Calculated properties

Compound	Space group	System	Functional	Remark	Result
Li2ZnSiSe2Te2	C2	-	PET-MAD-S 1.6+D3(BJ) (machine-learned potential)	-	cell volume per atom 24.7 Å^3/atom
(11-20) Fe5Ge surface	P-3m1	4.0 Å film	HSE06	-	work function Φ 4.47 eV
A15 Ta3Au	-	-	WC	-	mean density of states in a window of roughly ±0.4 eV centred on E_F 1.111 states/eV per atom
Na2GaAlO4	I-4	-	vdW-DF3-opt2	-	cell volume per atom 12.6 Å^3/atom
Ga6AlAs6Sb	R3m	neutral Ga interstitial, 42-atom cell, from the pure elements	LDA	doubtful: it includes the strain energy of another functional's geometry	ΔE_f 2.01 eV
(100) MgHfBi surface	P4/nmm	4.3 Å film	LDA	doubtful: it includes the strain energy of another functional's geometry	E_surf 1.28 J/m2
In2Au2Sn3	I4mm	point defect Hg_In (12-fold site), 1 in 10	PBEsol	-	lattice parameter a 3.272 Å; lattice constant c 30.05 Å; mean distance between the dopant and its 12 nearest neighbours 3.351 Å; change in cell volume per atom -0.436 %
Sc2PTe2	R-3m	2D form, 2 layers	rVV10	-	mean density of states in a window of roughly ±0.2 eV centred on E_F 0.525 states/eV per atom
BaPb3Ca4Te8	I4/mmm	-	HSE06	-	computed E_gap 1.71 eV
trilayer nickelate La-438	-	point defect Zn_Ni (site 1 of 2), 1 in 6	r2SCAN	doubtful: the cells may be in different spin or electronic states, so their differences needn't come from the stated change	substitutional energy -1.40 eV
B2S2O9	C2	2D form, 2 layers	rVV10	-	conduction band minimum below the vacuum level 3.08 eV
YNiAu	P21/c	(001) surface, 13.7 Å film	LDA	-	work function Φ 3.79 eV